Simulation summary

Sc2InS4 (Fd-3m) by r2SCAN → width of the photon-energy range with indefinite permittivity 0.00 eV, chroma C* 15, L* 45, CIELAB a* 1, b* -15, smallest principal plasma frequency ħω_p 2.53 eV
layered LiNbO2, gap: G0W0, wavelength: 1550, thickness: 500 by G₀W₀@r²SCAN → computed G0W0 band gap used for the scissor correction of the spectrum 2.44 eV
CaAuAl (Pnma, #62) by r2SCAN → mean atomic volume 21.2 Å³ per atom
MgBeSi (P6_3/mmc, #194) by r2SCAN → RMS Fermi velocity vF,rms 7.11 10⁵ m/s, plasma frequency along the a axis 2.71 eV, b-axis plasma energy ħω_p 2.71 eV, plasma frequency along the c axis 4.14 eV
Na2BiSbSe4 (Cm, #8) by r2SCAN → theoretical density 5.38 g/cm3, energy above the lowest-energy combination of other phases 15 meV per atom, atomization energy per atom 2.93 eV per atom
SnTa2O6 (Pc, #7) by r2SCAN → computed direct band gap 2.59 eV
WTe3O12 (R-3) by r2SCAN → theoretical density 6.67 g/cm3, energy above the lowest-energy combination of other phases 11 meV per atom, atomization energy per atom 4.32 eV per atom
TiSnCl6 (R3) by DD-RSH-CAM with spin-orbit coupling → offset of the lowest direct gap above the band gap calculated with DD-RSH-CAM 0.12 eV
Ag2In2Mo9S11 (C2/c) by HSE06 → mean atomic volume 19.8 Å³ per atom
MgNbB4 (Immm, #71), spin-orbit: if heavy by isotropic Eliashberg theory in r²SCAN → r2SCAN superconducting transition temperature from isotropic Eliashberg theory including any spin-orbit correction 0.0 K
VPt3 (P6_3/mmc, #194), j: 0.85, double counting: fixed, bands: r2scan, kelvin: 600 by r²SCAN+DMFT at 600 K with J = 0.85 eV and a fixed double counting (remark: with mostly assumed scattering) → paramagnetic DMFT electronic thermal conductivity at 600 K 24.9 W m-1 K-1
KYO2 (R-3m) by PBEsol → modulus of elasticity in shear 54 GPa, Young's modulus E 135 GPa
double perovskite Ba2NiMoO6 by r²SCAN+U (remark: with a line 89% as strong at 554 cm⁻¹) → ν (strongest IR line) 351 cm⁻¹
NbZn2 (P6_3/mmc, #194) by r2SCAN → ΔEf -0.23 eV per atom
CuTiO3 (Cm) by r²SCAN+U with the gap of HSE06, with independent particles → film extinction coefficient at 193 nm 1.44, index of refraction of the film at 193 nm 1.91
YAgGeTe3 (R3m, #160) by r2SCAN → modulus of elasticity in shear 17 GPa, Young's modulus E 45 GPa
MgS2 (Pa-3, #205) by HSE06 → total magnetic moment per atom 0.00 μ_B/atom
anti-CdI2-type Ti2O by r2SCAN → transport spin polarisation Pt (negative for minority spin) 0.00 %, lowest intraband plasma frequency over all polarization directions 3.17 eV, maximum plasma frequency over all directions 4.87 eV, product of bulk resistivity and electron mean free path 16.2 10⁻¹⁶ Ω m², ρλ along the best axis 11.0 10⁻¹⁶ Ω m², (ρλ)_max (worst axis) 21.2 10⁻¹⁶ Ω m²
ZnBeS2 (P-4m2, #115), temperature: 300 by r²SCAN+rVV10 → lattice thermal conductivity along the most conductive direction at 300 K (BTE, r2SCAN) 32.88 W m-1 K-1, isotropic average of the lattice thermal conductivity tensor at 300 K without isotopic disorder (phonon Boltzmann equation, r2SCAN meta-GGA) 32.25 W m-1 K-1, four-phonon scattering fraction for heat-carrying modes at 300 K from the Boltzmann transport equation with r2SCAN 7.3 %, phonon MFP at 50% of cumulative κL at 300 K from the Boltzmann transport equation with r2SCAN 140.5 nm, BTE-calculated LTC along the a axis at 300 K using r2SCAN 32.88 W m-1 K-1, r2SCAN lattice thermal conductivity κL in the b direction at 300 K from the phonon Boltzmann equation 32.88 W m-1 K-1
Al2GeS (I-42d) by HSE06 → total magnetic moment per atom 0.00 μ_B/atom
GaAl3O6 (R3, #146) by HSE06 → total magnetic moment per atom 0.00 μ_B/atom
CuHg2AlS4 (I-4, #82) by HSE06 → computed direct band gap 1.34 eV
LiBeP (P6_3mc, #186), temperature: 300, grain: 20 by Boltzmann equation in r²SCAN+rVV10 → mean κ_lat at T = 300 K obtained by solving the phonon Boltzmann equation with r2SCAN force constants 12.19 W m-1 K-1, lowest directional κL at 300 K (r2SCAN, phonon BTE) 11.73 W m-1 K-1, max-to-min anisotropy ratio of the phonon thermal conductivity at 300 K from r²SCAN BTE calculations 1.06, mean ratio of phonon line width to phonon frequency at 300 K (DFT-BTE, r2SCAN) 1.44 %, r2SCAN BTE coherent share of κ_lat at 300 K 2.24 %, direction-averaged lattice thermal conductivity κL for 20 nm grains at 300 K from dispersion-corrected r2SCAN 6.1 W m-1 K-1
Cd4SiAs4 (P21), (110) surface by r²SCAN+rVV10 (remark: perhaps lowered by a distortion) → surface formation energy 0.63 J/m^2
PtSb2Te5 (R-3m, #166) by r²SCAN+rVV10 → total magnetic moment per atom 0.00 μ_B/atom
Mg3N2 (Pbcn), (100) surface by r2SCAN → VBM depth below vacuum 4.41 eV
ZnBe4Te5 (R3m, #160), pair: Be Zn by a learned potential → minimum ΔE_swap for one atom pair (MLIP energies and geometries, no DFT relaxation) -0.21 eV, energy above the parent crystal of the most favorable other chemical ordering, from a machine-learning interatomic potential in cells optimized by it and not by DFT (smallest cells, or any if clearly below the parent) -13 meV per atom
LiCa4Ga6Al6 (Im-3m) by r2SCAN → mean atomic volume 19.9 Å³ per atom
LiBeSb (R3m, #160) by HSE06 → computed energy band gap 1.50 eV
HfZrN2 (R-3m) by r2SCAN → modulus of elasticity in shear 161 GPa, Young's modulus E 404 GPa
Ru4TlSb9Te3 (R3, #146) by r2SCAN → mean atomic volume 24.3 Å³ per atom
ZnIn6Pb4 (I4/mmm) by r2SCAN → ΔEf 0.02 eV per atom